{"formula": "Pnma BaCO3(101) on Cmc21 SrBi2Ta2O9(100)", "xc": "r2SCAN+rVV10", "shortest distance across [Å]": 2.44}
{"formula": "tetragonal SnO₂(101)/orthorhombic ZnAs(001) interface", "xc": "r2SCAN+rVV10", "work of separation [J/m²]": 1.03, "shortest distance across [Å]": 1.83, "interface dipole [eV]": 1.14}